DFT results

orthorhombic WKF4 (#71) | r²SCAN | calculated band gap 2.09 eV